Computed values

Q: What does an optimally tuned hybrid (PBE-based, with a spin-orbit correction) give for Ba₃SrNb₂O₉ (P6₃/m)?
A: The calculated excess of the least direct gap over the band gap, by the optimally tuned hybrid is 0.02 eV.

Task: estimate the r2SCAN result for AgCuAl₂Se₄ (I4̄) (temperature: 300).
Answer: lattice thermal conductivity along c at 300 K by the Boltzmann equation in r2SCAN 1.59 W/(m K) and rise in the lattice thermal conductivity in r2SCAN at 300 K with one isotope of each element 0.48 %

Q: What does HSE06 give for Ge₈Se₇S (P1̄)?
A: The calculated band gap is 1.43 eV.

Q: What does r2SCAN give for the (101) facet of Sr₄Pd₅Zn₃ (Pm)?
A: The surface energy is 0.62 J/m2.